Formula, Symmetry, Functional, Remark, "Energy of mixing ΔE_mix (reference states: Ti₂NbPd and Ti₂NbNi, both in space group P4/mmm) [meV/atom]"
Ti₆Nb₃NiPd₂, Cmmm, WC, doubtful: it includes the strain energy of another functional's geometry, 7.247